Simulation summary

Calculations on the band of the bend of GeH bonded to three Ge (2 modes per cell) at the reacting site after the step AsH3(g) → AsH2* + H* (at the two atoms of one dimer (bare Ge and bare Ge)) on clean Si(001)-2×1, with its top two layers of Ge (2.4 nm² cell) with PBEsol (remark: the product may have lower forms) yield an intensity-weighted band center in the harmonic approximation of 533 cm-1.

With harmonic transition-state theory on rev-vdW-DF2, we obtain for the reaction CF3C(O)CHC(CF2)OH* → CF2C(O)CHC(CF3)O* + H* on Al/Cu-terminated η2-CuAl(001) (axes b < c < a) (remark: this method missed its lab check on barriers; the surface itself rearranges) a log10(k1/s⁻¹), forward step, T = 200 °C of 7.7, a log10(k1/s⁻¹), forward step, T = 300 °C of 8.7, a log10(k1/s⁻¹), forward step, T = 400 °C of 9.3 and a log10(k_rev/s⁻¹) at 300 °C, per site at unit coverages of -0.1.